Relaxed structures from a DFT study of Ti substituting for Al at the coincidence interface of RuAl(110) with N-terminated TiN(111)

They can include metastable forms and reference structures, such as a clean host or a free molecule. Learned potentials proposed many of the starting structures, and made any amorphous part.

A periodic cell (Al77N84Ru78Ti64), relaxed in r2SCAN with the first 68 atoms held:
303
Lattice="-2.9827 8.4365 0 -17.8964 -4.2182 0 0.0428 -0.6317 20.9972" pbc="T T T"
Ti -6.276 -0.769 17.341
Ti -1.321 0.802 17.264
Ti -15.205 1.019 17.34
Ti -4.257 1.421 17.283
Ti -18.213 1.636 17.342
Ti -11.225 5.445 17.327
Ti -3.301 6.458 17.33
Ti -16.229 -4.036 17.393
Ti -11.24 -2.417 17.398
Ti -17.233 -1.185 17.447
Ti -9.238 -0.168 17.371
Ti -12.188 0.432 17.402
Ti -7.21 2.055 17.411
Ti -16.2 3.789 17.416
Ti -5.223 4.242 17.444
Ti -8.235 4.855 17.353
Ti -6.272 7.06 17.384
Ti -14.247 -1.791 17.511
Ti -10.185 2.658 17.452
Ti -13.209 3.204 17.458
Ti -2.273 3.633 17.485
N -17.883 -4.485 18.329
N -19.894 1.172 18.316
N -3.921 3.05 18.325
N -17.866 3.3 18.32
N -6.909 3.782 18.322
N -18.877 -1.853 18.401
N -2.942 0.342 18.428
N -14.887 2.618 18.404
N -9.933 4.431 18.433
N -4.916 5.973 18.383
N -15.898 -2.361 18.492
N -10.828 -0.698 18.526
N -16.986 0.495 18.493
N -5.899 0.877 18.505
N -8.864 1.602 18.53
N -11.845 2.06 18.506
N -12.892 4.904 18.521
N -12.853 -2.908 18.565
N -7.933 -1.406 18.616
N -13.88 -0.031 18.613
N -7.905 6.545 18.618
Ru -12.301 -0.96 19.931
Ru -15.267 -0.964 19.99
Ru -9.402 -0.799 20.03
Ru -6.415 -0.804 19.986
Al -1.974 1.276 20.005
Ru -18.279 -0.886 20.083
Ru -3.489 -0.833 20.1
Al -13.861 1.266 20.127
Ru -9.4 3.31 20.069
Ru -12.399 3.364 20.076
Al -10.833 5.459 20.068
Al -16.813 -3.007 20.161
Al -10.811 -3.02 20.215
Al -19.839 1.221 20.199
Al -16.813 1.253 20.227
Al -10.934 1.277 20.153
Al -7.927 1.266 20.227
Al -4.974 1.277 20.187
Ru -18.278 3.332 20.22
Ru -3.528 3.348 20.229
Ru -15.349 3.351 20.187
Ru -6.46 3.392 20.171
Al -7.901 5.463 20.235
Al -4.966 5.511 20.235
Ru -3.383 7.598 20.181
Al -13.825 -3.034 20.267
Ru -18.413 -2.369 1.168
Ru -15.415 -2.371 1.22
Ru -12.387 -2.346 1.229
Al -16.879 -0.266 1.247
Al -13.915 -0.27 1.246
Ru -15.368 1.822 1.181
Ru -12.417 1.823 1.156
Ru -9.451 1.824 1.206
Ru -18.374 1.854 1.207
Ru -6.46 1.853 1.218
Ru -3.457 1.882 1.182
Al -13.868 3.961 1.244
Al -10.923 3.956 1.205
Ru -12.388 6.102 1.185
Ru -9.464 6.086 1.153
Ru -6.48 6.082 1.246
Ru -3.48 6.07 1.212
Al -10.935 -0.255 1.263
Al -2.029 -0.251 1.26
Al -7.916 -0.25 1.276
Al -4.968 -0.241 1.272
Al -19.902 3.957 1.308
Al -16.867 3.96 1.319
Al -7.981 3.962 1.274
Al -4.989 3.973 1.347
Al -1.935 3.972 1.267
Al -16.922 -2.382 3.331
Al -13.908 -2.381 3.344
Al -10.905 -2.379 3.334
Ru -15.41 -0.273 3.343
Ru -12.423 -0.27 3.343
Al -19.874 1.846 3.344
Al -16.889 1.843 3.33
Al -13.909 1.836 3.32
Al -10.942 1.836 3.324
Al -7.944 1.842 3.337
Al -4.946 1.848 3.341
Al -1.991 1.843 3.333
Ru -12.411 3.944 3.318
Ru -9.456 3.948 3.327
Al -10.923 6.06 3.324
Al -7.975 6.059 3.329
Al -4.963 6.057 3.349
Ru -18.383 -0.271 3.356
Ru -9.433 -0.269 3.355
Ru -6.451 -0.264 3.35
Ru -3.48 -0.263 3.357
Ru -15.382 3.948 3.352
Ru -6.471 3.947 3.373
Ru -3.458 3.947 3.372
Ru -18.386 3.952 3.371
Ru -3.493 8.171 3.358
Ru -15.412 -2.395 5.438
Ru -12.403 -2.391 5.441
Ru -12.439 1.833 5.43
Ru -9.431 1.837 5.419
Ru -12.417 6.045 5.44
Ru -9.447 6.049 5.444
Ru -6.467 6.048 5.439
Ru -18.411 -2.393 5.46
Al -16.911 -0.287 5.484
Al -13.92 -0.286 5.463
Al -10.934 -0.275 5.453
Al -7.927 -0.274 5.463
Al -4.972 -0.277 5.471
Al -2.005 -0.286 5.465
Ru -18.386 1.827 5.47
Ru -15.411 1.828 5.451
Ru -6.446 1.836 5.459
Ru -3.479 1.833 5.486
Al -19.89 3.936 5.46
Al -16.871 3.94 5.472
Al -13.904 3.937 5.47
Al -10.949 3.935 5.457
Al -7.962 3.941 5.452
Al -4.955 3.939 5.47
Al -1.983 3.936 5.488
Ru -3.47 6.039 5.465
Al -16.934 -2.408 7.497
Al -13.892 -2.393 7.486
Al -10.884 -2.395 7.537
Ru -9.421 -0.29 7.547
Al -13.963 1.812 7.538
Al -10.911 1.815 7.452
Al -7.92 1.827 7.512
Al -10.929 6.031 7.524
Al -7.982 6.037 7.519
Al -4.966 6.027 7.531
Ru -15.426 -0.291 7.601
Ru -12.418 -0.282 7.591
Ru -6.439 -0.299 7.633
Ru -3.506 -0.322 7.616
Ru -0.52 -0.331 7.58
Al -19.867 1.81 7.572
Al -16.914 1.819 7.558
Al -4.982 1.823 7.574
Al -2.016 1.81 7.575
Ru -18.373 3.925 7.578
Ru -15.377 3.936 7.633
Ru -12.439 3.908 7.618
Ru -9.442 3.935 7.576
Ru -6.45 3.96 7.581
Ru -18.443 -0.282 7.659
Ru -3.474 3.935 7.653
Al -7.957 -0.3 9.548
Al -19.884 3.94 9.53
Ru -18.374 -2.479 9.627
Ru -15.458 -2.391 9.58
Ru -12.476 -2.433 9.606
Al -16.933 -0.33 9.584
Al -13.909 -0.27 9.601
Al -10.887 -0.345 9.566
Al -2.058 -0.291 9.589
Ru -12.326 1.825 9.571
Ru -9.388 1.777 9.618
Al -16.935 3.946 9.628
Al -10.879 3.89 9.618
Al -7.936 3.893 9.556
Al -4.947 3.876 9.625
Ru -9.387 -2.437 9.683
Al -5.043 -0.328 9.71
Ru -3.482 1.733 9.709
Ru -15.481 1.831 9.728
Ru -6.451 1.846 9.718
Ru -18.474 1.871 9.833
Al -13.882 3.897 9.796
Ru -6.445 5.944 9.766
Ru -9.442 5.973 9.807
Ru -3.529 6.086 9.85
Ti -2.054 3.799 9.891
N -7.936 -1.347 11.182
N -0.015 -0.254 11.199
N -19.849 1.116 11.237
N -3.93 3.179 11.227
N -6.96 3.621 11.243
N -7.908 6.615 11.17
N -2.94 0.29 11.284
N -16.75 0.518 11.283
N -17.85 3.352 11.305
N -9.943 4.329 11.292
N -4.999 5.938 11.267
N -18.868 -1.568 11.351
N -10.92 -0.758 11.427
N -5.907 0.778 11.365
N -14.858 2.847 11.387
N -12.897 4.865 11.373
N -12.869 -2.951 11.473
N -15.881 -2.291 11.474
N -13.843 -0.176 11.482
N -8.934 1.434 11.474
N -11.919 2.167 11.468
Ti -13.565 1.581 12.311
Ti -2.641 2.007 12.334
Ti -16.505 2.199 12.342
Ti -5.644 2.559 12.336
Ti -14.528 -3.386 12.395
Ti -17.555 -2.764 12.39
Ti -9.567 -1.848 12.411
Ti -7.604 0.358 12.427
Ti -10.615 0.972 12.35
Ti -19.485 2.83 12.364
Ti -8.621 3.157 12.38
Ti -3.643 4.808 12.406
Ti -6.593 5.386 12.43
Ti -4.599 7.646 12.403
Ti -12.538 -1.242 12.469
Ti -15.528 -0.631 12.46
Ti -4.615 -0.231 12.455
Ti -18.531 0.014 12.476
Ti -11.58 3.79 12.52
Ti -14.515 4.415 12.526
Ti -9.566 5.978 12.455
N -1.313 0.869 13.637
N -4.281 1.456 13.641
N -18.186 1.684 13.641
N -2.294 3.674 13.645
N -5.27 4.239 13.627
N -8.246 4.842 13.646
N -3.291 6.475 13.617
N -6.275 7.045 13.643
N -16.227 -3.982 13.669
N -14.209 -1.794 13.742
N -17.201 -1.151 13.691
N -6.273 -0.79 13.681
N -9.242 -0.184 13.715
N -12.219 0.436 13.74
N -15.2 1.058 13.696
N -7.248 2.032 13.665
N -10.23 2.632 13.714
N -13.209 3.232 13.744
N -16.202 3.848 13.733
N -11.223 5.469 13.695
N -11.214 -2.374 13.751
Ti -17.875 -4.526 14.825
Ti -2.967 0.274 14.835
Ti -15.883 -2.3 14.93
Ti -18.878 -1.695 14.868
Ti -7.902 -1.32 14.908
Ti -10.857 -0.718 14.93
Ti -13.871 -0.127 14.94
Ti -16.872 0.511 14.897
Ti -5.938 0.886 14.878
Ti -19.867 1.134 14.868
Ti -8.906 1.503 14.922
Ti -11.897 2.1 14.941
Ti -14.856 2.704 14.928
Ti -3.939 3.123 14.85
Ti -17.853 3.308 14.867
Ti -6.924 3.718 14.863
Ti -9.888 4.331 14.908
Ti -4.974 5.939 14.865
Ti -7.936 6.534 14.887
Ti -12.889 -2.898 14.977
Ti -12.87 4.947 14.955
N -1.644 -0.845 16.048
N -14.533 -3.425 16.129
N -17.539 -2.838 16.063
N -4.616 -0.254 16.101
N -18.539 -0.049 16.102
N -7.587 0.374 16.142
N -13.545 1.55 16.148
N -2.632 1.986 16.051
N -16.54 2.174 16.107
N -5.602 2.584 16.077
N -19.53 2.805 16.055
N -8.576 3.187 16.114
N -11.554 3.766 16.14
N -3.621 4.783 16.059
N -6.592 5.4 16.078
N -9.562 6.004 16.11
N -9.564 -1.827 16.155
N -12.553 -1.246 16.19
N -15.547 -0.668 16.166
N -10.558 0.979 16.158
N -14.527 4.366 16.156

A periodic cell (Al77N84Ru78Ti64), relaxed in r2SCAN with the first 68 atoms held:
303
Lattice="-2.9827 8.4365 0 -17.8964 -4.2182 0 0.0428 -0.6317 20.9972" pbc="T T T"
Ti -6.276 -0.769 17.341
Ti -1.321 0.802 17.264
Ti -15.205 1.019 17.34
Ti -4.257 1.421 17.283
Ti -18.213 1.636 17.342
Ti -11.225 5.445 17.327
Ti -3.301 6.458 17.33
Ti -16.229 -4.036 17.393
Ti -11.24 -2.417 17.398
Ti -17.233 -1.185 17.447
Ti -9.238 -0.168 17.371
Ti -12.188 0.432 17.402
Ti -7.21 2.055 17.411
Ti -16.2 3.789 17.416
Ti -5.223 4.242 17.444
Ti -8.235 4.855 17.353
Ti -6.272 7.06 17.384
Ti -14.247 -1.791 17.511
Ti -10.185 2.658 17.452
Ti -13.209 3.204 17.458
Ti -2.273 3.633 17.485
N -17.883 -4.485 18.329
N -19.894 1.172 18.316
N -3.921 3.05 18.325
N -17.866 3.3 18.32
N -6.909 3.782 18.322
N -18.877 -1.853 18.401
N -2.942 0.342 18.428
N -14.887 2.618 18.404
N -9.933 4.431 18.433
N -4.916 5.973 18.383
N -15.898 -2.361 18.492
N -10.828 -0.698 18.526
N -16.986 0.495 18.493
N -5.899 0.877 18.505
N -8.864 1.602 18.53
N -11.845 2.06 18.506
N -12.892 4.904 18.521
N -12.853 -2.908 18.565
N -7.933 -1.406 18.616
N -13.88 -0.031 18.613
N -7.905 6.545 18.618
Ru -12.301 -0.96 19.931
Ru -15.267 -0.964 19.99
Ru -9.402 -0.799 20.03
Ru -6.415 -0.804 19.986
Al -1.974 1.276 20.005
Ru -18.279 -0.886 20.083
Ru -3.489 -0.833 20.1
Al -13.861 1.266 20.127
Ru -9.4 3.31 20.069
Ru -12.399 3.364 20.076
Al -10.833 5.459 20.068
Al -16.813 -3.007 20.161
Al -10.811 -3.02 20.215
Al -19.839 1.221 20.199
Al -16.813 1.253 20.227
Al -10.934 1.277 20.153
Al -7.927 1.266 20.227
Al -4.974 1.277 20.187
Ru -18.278 3.332 20.22
Ru -3.528 3.348 20.229
Ru -15.349 3.351 20.187
Ru -6.46 3.392 20.171
Al -7.901 5.463 20.235
Al -4.966 5.511 20.235
Ru -3.383 7.598 20.181
Al -13.825 -3.034 20.267
Ru -18.403 -2.342 1.17
Ru -15.406 -2.345 1.219
Ru -12.377 -2.321 1.226
Al -16.866 -0.24 1.247
Al -13.902 -0.246 1.243
Ru -15.359 1.849 1.18
Ru -12.407 1.848 1.157
Ru -9.44 1.848 1.206
Ru -18.365 1.879 1.208
Ru -6.45 1.879 1.218
Ru -3.447 1.909 1.181
Al -13.86 3.986 1.243
Al -10.909 3.98 1.201
Ru -12.378 6.127 1.18
Ru -9.453 6.111 1.152
Ru -6.47 6.109 1.246
Ru -3.471 6.095 1.213
Al -10.923 -0.231 1.26
Al -7.902 -0.225 1.273
Al -4.953 -0.215 1.27
Al -2.016 -0.225 1.259
Al -19.895 3.985 1.308
Al -16.858 3.987 1.318
Al -7.967 3.986 1.272
Al -4.978 4.001 1.347
Al -1.925 3.999 1.269
Al -16.895 -2.326 3.336
Al -13.886 -2.328 3.34
Al -10.885 -2.328 3.331
Ru -15.387 -0.218 3.34
Ru -12.399 -0.218 3.339
Ru -9.407 -0.219 3.35
Ru -6.427 -0.213 3.347
Al -19.854 1.9 3.345
Al -16.871 1.896 3.329
Al -13.89 1.89 3.319
Al -10.912 1.887 3.318
Al -7.917 1.891 3.338
Al -4.928 1.9 3.338
Al -1.97 1.897 3.333
Ru -15.364 4.001 3.348
Ru -12.386 3.997 3.307
Ru -9.428 3.999 3.323
Al -10.898 6.11 3.32
Al -7.949 6.109 3.329
Al -4.943 6.11 3.346
Ru -18.363 -0.216 3.357
Ru -3.458 -0.209 3.357
Ru -0.488 -0.209 3.361
Ru -18.368 4.01 3.372
Ru -6.448 3.999 3.374
Ru -3.438 4.003 3.372
Ru -15.365 -2.309 5.449
Ru -12.375 -2.315 5.443
Ru -9.397 -2.316 5.431
Al -10.892 -0.2 5.444
Ru -15.387 1.912 5.446
Ru -12.393 1.91 5.411
Ru -9.391 1.91 5.418
Al -13.87 4.014 5.445
Al -10.905 4.012 5.442
Ru -9.411 6.124 5.441
Ru -6.433 6.128 5.441
Ru -18.377 -2.307 5.455
Al -16.872 -0.202 5.479
Al -13.886 -0.199 5.454
Al -7.887 -0.198 5.457
Al -4.943 -0.201 5.47
Al -1.975 -0.197 5.469
Ru -18.357 1.914 5.469
Ru -6.408 1.911 5.467
Ru -3.456 1.914 5.479
Al -19.849 4.026 5.47
Al -16.851 4.023 5.472
Al -7.922 4.017 5.454
Al -4.926 4.025 5.473
Al -1.958 4.024 5.487
Ru -3.443 6.133 5.464
Al -16.872 -2.292 7.489
Al -13.819 -2.289 7.531
Al -10.842 -2.298 7.523
Ru -9.361 -0.202 7.538
Al -13.896 1.917 7.493
Al -10.859 1.912 7.45
Al -7.875 1.919 7.522
Al -10.889 6.123 7.519
Al -7.942 6.126 7.52
Al -4.923 6.138 7.539
Ru -18.383 -0.161 7.626
Ru -15.368 -0.18 7.61
Ru -12.363 -0.18 7.566
Ru -6.393 -0.21 7.643
Ru -3.472 -0.228 7.611
Ru -0.479 -0.203 7.58
Al -19.843 1.941 7.566
Al -16.89 1.942 7.568
Al -4.937 1.923 7.593
Al -1.994 1.918 7.551
Ru -18.316 4.048 7.614
Ru -15.341 4.042 7.614
Ru -12.389 4.01 7.579
Ru -9.39 4.028 7.571
Ru -6.407 4.054 7.59
Ru -3.448 4.059 7.646
Al -10.814 -0.175 9.528
Ru -18.364 -2.291 9.604
Ru -15.434 -2.278 9.6
Ru -12.322 -2.234 9.647
Al -13.85 -0.168 9.591
Al -7.905 -0.193 9.569
Al -16.893 -0.148 9.585
Al -2.013 -0.143 9.576
Ru -12.295 1.924 9.559
Ru -9.343 1.879 9.624
Al -10.844 3.983 9.581
Al -7.874 4 9.57
Al -19.883 4.085 9.557
Ru -9.33 -2.321 9.705
Al -4.983 -0.198 9.729
Ru -6.411 1.949 9.726
Ru -3.416 1.891 9.714
Ru -15.342 1.992 9.65
Al -13.78 4.03 9.712
Al -4.886 3.986 9.654
Al -1.963 4.005 9.658
Ru -18.434 2.024 9.796
Ti -16.795 4.161 9.8
Ru -9.408 6.054 9.804
Ru -6.42 6.077 9.764
Ru -3.524 6.231 9.883
N -7.934 -1.325 11.166
N -0.011 -0.341 11.245
N -1.948 5.235 11.193
N -7.914 6.602 11.198
N -10.98 -0.805 11.336
N -2.964 0.308 11.263
N -3.998 3.148 11.295
N -6.988 3.594 11.278
N -9.946 4.323 11.283
N -12.916 4.858 11.346
N -5.015 5.874 11.268
N -12.955 -3.021 11.402
N -18.864 -1.659 11.407
N -16.816 0.419 11.388
N -5.915 0.775 11.354
N -14.896 2.799 11.421
N -17.881 3.325 11.351
N -15.888 -2.349 11.495
N -13.883 -0.186 11.476
N -8.94 1.406 11.471
N -11.942 2.128 11.479
Ti -10.638 0.943 12.332
Ti -13.589 1.556 12.329
Ti -16.546 2.141 12.332
Ti -5.662 2.54 12.346
Ti -19.526 2.752 12.315
Ti -17.552 -2.816 12.387
Ti -9.585 -1.872 12.404
Ti -12.572 -1.282 12.448
Ti -2.64 1.997 12.35
Ti -8.643 3.14 12.38
Ti -3.666 4.759 12.402
Ti -6.614 5.363 12.415
Ti -4.615 7.614 12.386
Ti -14.556 -3.438 12.479
Ti -15.539 -0.671 12.458
Ti -4.626 -0.245 12.472
Ti -18.533 -0.058 12.477
Ti -7.616 0.34 12.451
Ti -11.596 3.772 12.486
Ti -14.546 4.372 12.525
Ti -9.569 5.968 12.454
N -1.327 0.827 13.646
N -5.288 4.222 13.641
N -8.259 4.827 13.649
N -3.3 6.444 13.612
N -6.283 7.028 13.638
N -16.232 -4.028 13.692
N -11.238 -2.387 13.724
N -17.211 -1.2 13.711
N -6.286 -0.802 13.683
N -9.267 -0.202 13.7
N -12.232 0.405 13.724
N -15.212 1.027 13.712
N -4.297 1.436 13.66
N -18.207 1.645 13.651
N -7.27 2.014 13.681
N -10.25 2.614 13.705
N -13.223 3.221 13.735
N -2.31 3.648 13.66
N -16.209 3.821 13.736
N -11.24 5.455 13.678
N -14.218 -1.814 13.753
Ti -17.872 -4.552 14.822
Ti -2.979 0.255 14.843
Ti -15.894 -2.316 14.947
Ti -18.894 -1.723 14.879
Ti -7.915 -1.33 14.903
Ti -10.872 -0.732 14.916
Ti -13.876 -0.149 14.94
Ti -16.872 0.479 14.906
Ti -5.959 0.872 14.889
Ti -19.874 1.102 14.873
Ti -8.926 1.486 14.923
Ti -11.908 2.09 14.928
Ti -14.876 2.694 14.927
Ti -3.951 3.1 14.864
Ti -17.857 3.274 14.885
Ti -6.936 3.702 14.868
Ti -9.91 4.322 14.899
Ti -12.883 4.936 14.94
Ti -4.987 5.926 14.865
Ti -7.948 6.525 14.887
Ti -12.89 -2.913 14.981
N -1.65 -0.857 16.049
N -14.534 -3.442 16.132
N -17.541 -2.856 16.069
N -9.572 -1.834 16.15
N -4.621 -0.262 16.104
N -18.543 -0.066 16.106
N -7.597 0.366 16.144
N -13.55 1.54 16.145
N -2.638 1.972 16.058
N -16.541 2.155 16.111
N -5.615 2.575 16.083
N -19.535 2.786 16.057
N -8.59 3.181 16.112
N -11.563 3.758 16.134
N -3.628 4.773 16.061
N -6.601 5.392 16.079
N -9.572 5.995 16.108
N -12.556 -1.254 16.189
N -15.547 -0.68 16.172
N -10.571 0.971 16.154
N -14.53 4.356 16.156

A periodic cell (Al77N84Ru78Ti64), relaxed in r2SCAN with the first 68 atoms held:
303
Lattice="-2.9827 8.4365 0 -17.8964 -4.2182 0 0.0428 -0.6317 20.9972" pbc="T T T"
Ti -6.276 -0.769 17.341
Ti -1.321 0.802 17.264
Ti -15.205 1.019 17.34
Ti -4.257 1.421 17.283
Ti -18.213 1.636 17.342
Ti -11.225 5.445 17.327
Ti -3.301 6.458 17.33
Ti -16.229 -4.036 17.393
Ti -11.24 -2.417 17.398
Ti -17.233 -1.185 17.447
Ti -9.238 -0.168 17.371
Ti -12.188 0.432 17.402
Ti -7.21 2.055 17.411
Ti -16.2 3.789 17.416
Ti -5.223 4.242 17.444
Ti -8.235 4.855 17.353
Ti -6.272 7.06 17.384
Ti -14.247 -1.791 17.511
Ti -10.185 2.658 17.452
Ti -13.209 3.204 17.458
Ti -2.273 3.633 17.485
N -17.883 -4.485 18.329
N -19.894 1.172 18.316
N -3.921 3.05 18.325
N -17.866 3.3 18.32
N -6.909 3.782 18.322
N -18.877 -1.853 18.401
N -2.942 0.342 18.428
N -14.887 2.618 18.404
N -9.933 4.431 18.433
N -4.916 5.973 18.383
N -15.898 -2.361 18.492
N -10.828 -0.698 18.526
N -16.986 0.495 18.493
N -5.899 0.877 18.505
N -8.864 1.602 18.53
N -11.845 2.06 18.506
N -12.892 4.904 18.521
N -12.853 -2.908 18.565
N -7.933 -1.406 18.616
N -13.88 -0.031 18.613
N -7.905 6.545 18.618
Ru -12.301 -0.96 19.931
Ru -15.267 -0.964 19.99
Ru -9.402 -0.799 20.03
Ru -6.415 -0.804 19.986
Al -1.974 1.276 20.005
Ru -18.279 -0.886 20.083
Ru -3.489 -0.833 20.1
Al -13.861 1.266 20.127
Ru -9.4 3.31 20.069
Ru -12.399 3.364 20.076
Al -10.833 5.459 20.068
Al -16.813 -3.007 20.161
Al -10.811 -3.02 20.215
Al -19.839 1.221 20.199
Al -16.813 1.253 20.227
Al -10.934 1.277 20.153
Al -7.927 1.266 20.227
Al -4.974 1.277 20.187
Ru -18.278 3.332 20.22
Ru -3.528 3.348 20.229
Ru -15.349 3.351 20.187
Ru -6.46 3.392 20.171
Al -7.901 5.463 20.235
Al -4.966 5.511 20.235
Ru -3.383 7.598 20.181
Al -13.825 -3.034 20.267
Ru -18.408 -2.376 1.169
Ru -15.409 -2.378 1.22
Ru -12.381 -2.352 1.229
Al -16.872 -0.272 1.244
Al -13.908 -0.276 1.245
Ru -18.368 1.848 1.204
Ru -15.362 1.816 1.179
Ru -12.41 1.817 1.155
Ru -9.444 1.818 1.207
Ru -6.454 1.846 1.219
Ru -3.452 1.875 1.182
Al -13.862 3.956 1.243
Al -10.916 3.95 1.205
Ru -12.382 6.097 1.184
Ru -9.458 6.081 1.155
Ru -6.475 6.076 1.246
Ru -3.476 6.064 1.212
Al -10.927 -0.26 1.263
Al -7.908 -0.256 1.277
Al -2.024 -0.257 1.262
Al -4.961 -0.247 1.274
Al -19.897 3.95 1.308
Al -16.859 3.954 1.316
Al -7.973 3.956 1.277
Al -4.984 3.966 1.347
Al -1.929 3.965 1.267
Al -16.908 -2.396 3.333
Al -13.898 -2.392 3.345
Al -10.893 -2.389 3.333
Ru -15.397 -0.286 3.341
Ru -12.41 -0.281 3.342
Al -19.859 1.83 3.337
Al -16.872 1.83 3.321
Al -13.897 1.826 3.316
Al -10.929 1.826 3.324
Al -7.929 1.831 3.34
Al -4.932 1.835 3.346
Al -1.977 1.829 3.336
Ru -15.369 3.938 3.349
Ru -12.399 3.933 3.316
Ru -9.444 3.936 3.329
Al -10.91 6.05 3.325
Al -7.961 6.046 3.332
Al -4.956 6.043 3.346
Ru -18.367 -0.287 3.353
Ru -9.419 -0.28 3.356
Ru -6.437 -0.275 3.354
Ru -3.468 -0.276 3.36
Ru -18.372 3.939 3.366
Ru -6.457 3.934 3.376
Ru -3.446 3.932 3.372
Ru -3.481 8.158 3.359
Ru -15.395 -2.416 5.442
Ru -12.385 -2.408 5.439
Ru -15.392 1.81 5.447
Ru -12.424 1.816 5.426
Ru -9.413 1.82 5.419
Al -19.863 3.911 5.45
Ru -12.4 6.03 5.439
Ru -9.428 6.032 5.445
Ru -6.449 6.029 5.447
Ru -3.451 6.018 5.446
Ru -18.389 -2.42 5.468
Al -16.889 -0.313 5.482
Al -13.903 -0.306 5.459
Al -10.917 -0.291 5.452
Al -7.906 -0.292 5.468
Al -4.947 -0.298 5.481
Al -1.991 -0.309 5.471
Ru -18.355 1.803 5.455
Ru -6.422 1.815 5.466
Ru -3.452 1.806 5.494
Al -16.852 3.922 5.467
Al -13.887 3.921 5.466
Al -10.935 3.919 5.455
Al -7.94 3.921 5.458
Al -4.933 3.914 5.474
Al -1.959 3.911 5.482
Al -10.899 1.796 7.449
Al -16.919 -2.445 7.516
Al -13.87 -2.416 7.485
Al -10.868 -2.413 7.533
Ru -9.402 -0.309 7.547
Al -19.822 1.779 7.524
Al -13.943 1.792 7.534
Al -7.899 1.8 7.511
Al -10.907 6.015 7.525
Al -7.964 6.012 7.516
Al -4.942 5.985 7.515
Ru -15.397 -0.317 7.597
Ru -12.4 -0.301 7.588
Ru -6.399 -0.321 7.642
Al -16.886 1.794 7.556
Al -4.942 1.792 7.587
Al -1.976 1.758 7.59
Ru -18.351 3.897 7.574
Ru -15.356 3.915 7.627
Ru -12.421 3.892 7.614
Ru -9.431 3.913 7.571
Ru -6.427 3.932 7.599
Ru -3.435 3.904 7.633
Ru -3.472 8.05 7.569
Ru -3.451 -0.358 7.67
Ru -18.395 -0.315 7.651
Al -7.933 -0.319 9.543
Al -19.864 3.896 9.522
Ru -12.46 -2.452 9.609
Ru -15.428 -2.425 9.585
Al -16.892 -0.371 9.574
Al -10.877 -0.368 9.568
Al -13.891 -0.292 9.601
Ru -9.379 1.747 9.611
Ru -12.316 1.811 9.569
Al -7.953 3.835 9.553
Al -4.885 3.811 9.614
Al -16.912 3.919 9.617
Al -10.862 3.873 9.62
Ru -18.35 -2.545 9.676
Ru -9.375 -2.453 9.678
Al -4.998 -0.32 9.746
Ru -3.416 1.742 9.723
Ru -15.453 1.813 9.726
Ru -6.43 1.818 9.713
Al -1.909 3.781 9.732
Ti -1.97 -0.442 9.763
Al -13.864 3.882 9.791
Ru -6.456 5.882 9.759
Ru -3.446 5.926 9.771
Ru -9.422 5.959 9.807
Ru -18.446 1.844 9.855
N -7.937 -1.354 11.182
N -0.068 -0.194 11.16
N -6.962 3.65 11.232
N -1.991 5.262 11.201
N -4.981 6.112 11.173
N -7.898 6.62 11.161
N -3.023 0.341 11.339
N -16.772 0.52 11.251
N -4.009 3.14 11.285
N -17.86 3.357 11.293
N -9.946 4.333 11.298
N -18.877 -1.57 11.361
N -10.927 -0.755 11.433
N -5.922 0.785 11.389
N -14.867 2.849 11.385
N -12.902 4.865 11.373
N -12.881 -2.945 11.474
N -15.882 -2.278 11.469
N -13.851 -0.173 11.481
N -8.942 1.445 11.478
N -11.924 2.172 11.468
Ti -10.621 0.975 12.35
Ti -13.574 1.586 12.306
Ti -2.654 2.038 12.337
Ti -16.522 2.201 12.327
Ti -5.663 2.573 12.344
Ti -19.523 2.83 12.311
Ti -14.539 -3.386 12.397
Ti -17.552 -2.762 12.375
Ti -9.576 -1.847 12.407
Ti -7.614 0.362 12.424
Ti -8.63 3.164 12.386
Ti -3.646 4.827 12.397
Ti -6.609 5.41 12.424
Ti -12.547 -1.238 12.47
Ti -15.538 -0.624 12.462
Ti -4.628 -0.211 12.488
Ti -18.56 0.012 12.453
Ti -11.583 3.791 12.52
Ti -14.525 4.419 12.517
Ti -9.584 5.978 12.461
Ti -4.623 7.655 12.486
N -18.202 1.69 13.62
N -2.312 3.688 13.641
N -5.282 4.26 13.617
N -8.251 4.851 13.646
N -3.292 6.482 13.614
N -16.237 -3.983 13.658
N -11.221 -2.373 13.75
N -14.217 -1.791 13.74
N -17.209 -1.142 13.69
N -6.289 -0.784 13.688
N -9.251 -0.182 13.717
N -12.226 0.439 13.739
N -1.319 0.888 13.652
N -15.212 1.063 13.689
N -4.298 1.465 13.67
N -7.266 2.037 13.674
N -10.237 2.637 13.716
N -13.217 3.235 13.743
N -16.21 3.848 13.727
N -11.23 5.472 13.695
N -6.287 7.054 13.654
Ti -17.87 -4.518 14.823
Ti -19.884 1.151 14.847
Ti -15.889 -2.292 14.928
Ti -18.884 -1.686 14.864
Ti -7.91 -1.316 14.91
Ti -10.866 -0.717 14.931
Ti -13.879 -0.124 14.939
Ti -2.978 0.285 14.853
Ti -16.877 0.516 14.894
Ti -5.963 0.893 14.895
Ti -8.916 1.509 14.924
Ti -11.905 2.1 14.942
Ti -14.867 2.705 14.923
Ti -3.952 3.133 14.855
Ti -17.865 3.308 14.856
Ti -6.933 3.728 14.862
Ti -9.892 4.338 14.907
Ti -4.98 5.947 14.861
Ti -7.927 6.544 14.88
Ti -12.896 -2.896 14.976
Ti -12.873 4.949 14.952
N -1.647 -0.84 16.049
N -14.538 -3.424 16.125
N -17.543 -2.834 16.061
N -4.624 -0.25 16.107
N -18.543 -0.041 16.096
N -7.596 0.376 16.147
N -13.55 1.553 16.147
N -2.636 1.996 16.056
N -16.546 2.176 16.104
N -5.608 2.59 16.08
N -19.533 2.807 16.053
N -8.58 3.19 16.115
N -11.556 3.768 16.139
N -3.626 4.79 16.058
N -6.595 5.404 16.08
N -9.565 6.008 16.109
N -9.57 -1.827 16.155
N -12.558 -1.245 16.189
N -15.554 -0.665 16.164
N -10.565 0.98 16.159
N -14.532 4.367 16.154
